First-principles data

Compound & Space group & Case & Functional & Remark & Result \\
\hline
LaNiGa & P63/mmc & - & HSE06 hybrid DFT & - & density of states N(E) averaged over approximately E$_{F}$ ± 0.4 eV 0.751 states/eV per atom \\
ScInZnSe3 & Cmcm & (110) surface, 7.5 Å film & HSE06 hybrid DFT & - & EA 3.07 eV \\
Pd9Cu2Bi & P4/mmm & Au substituting for Pd (site 2 of 4), 1 in 18 & rev-vdW-DF2 & doubtful: it includes the strain energy of another functional's geometry & substitutional energy -0.11 eV \\
Ga$_{2}$PdPtCa(100) surface & P4/nmm & thickness t = 4.1 Å & r2SCAN+SOC & - & workfunction 3.79 eV \\
ZrAu2Al2 & - & (100) film, about 8 Å thick & rMS-RPBEl & - & workfunction 4.36 eV \\
In$_{2}$Zn$_{2}$S$_{5}$ & R3m & Ag$_\text{Zn}$ (site 1 of 2), substitution level 1/8 & DFT-LDA & doubtful & total spin moment per cell 0.000 μ_B; largest on-site spin moment 0.000 μ_B \\
GaNiFeMn & F$\bar{4}$3m & - & DFT (PBEsol) & - & density of states N(E) averaged over approximately E$_{F}$ ± 0.4 eV 0.738 states/eV per atom; DOS spin polarization near E$_{F}$ 54.57 %; largest on-site spin moment 2.722 μ_B \\
ordered InP$_{0.6}$Sb$_{0.4}$(100) surface & C2 & thickness t = 19.4 Å & optPBE-vdW & - & EA 3.79 eV \\
L12-ordered Pt$_{3}$Co & - & Au$_\text{Pt}$, substitution level 1/24 & rVV10 & - & density of states N(E) averaged over approximately E$_{F}$ ± 0.4 eV 1.300 states/eV per atom; DOS spin polarization near E$_{F}$ -42.24 %; largest on-site spin moment 1.880 μ_B \\
Ti3SiC & Pnma & - & PET-OMAD-S (machine-learned potential) & - & softest optical mode frequency at q = 0 (negative if unstable) 118.0 1/cm \\
Bi$_{7}$La$_{3}$ & - & film with its surfaces parallel to the (010) planes, around 13 angstroms thick, outermost bismuth swapped out for arsenic & rev-vdW-DF2 & - & workfunction 3.38 eV \\
Zr$_{5}$CaN$_{6}$(010) surface & C2/m & thickness t = 14.6 Å & BEEF-vdW & doubtful: it includes the strain energy of another functional's geometry & surface energy γ 2.96 J/m² \\
Sn$_{3}$Pd$_{2}$Mg$_{8}$(100) surface & Cmmm & thickness t = 8.7 Å & r2SCAN meta-GGA & doubtful & density of states N(E) averaged over approximately E$_{F}$ ± 0.2 eV 0.346 states/eV per atom \\
SnCrV$_{3}$Te$_{8}$ & R3m & Vac$_\text{Te}$[0] (next to 1 Cr, 1 Sn and 2 V), 26-atom supercell, referenced to the pure elements & r2SCAN meta-GGA & - & formation energy E$_{f}$ 1.51 eV \\
In$_{6}$La & P4/nbm & - & MACE-MPA-0 (machine-learned potential) & - & Voigt–Reuss–Hill shear modulus 12.22 GPa; Hill-averaged Young's modulus 33.69 GPa; elastic tensor component C$_{11}$ 67.08 GPa; elastic tensor component C$_{12}$ 31.34 GPa; elastic tensor component C$_{13}$ 35.47 GPa; elastic tensor component C$_{33}$ 80.98 GPa \\
AgSe$_{2}$O$_{5}$ & P$\bar{1}$ & Cu$_\text{Ag}$, substitution level 1/4 & HSE06+D3(BJ) & - & substitutional energy -2.48 eV \\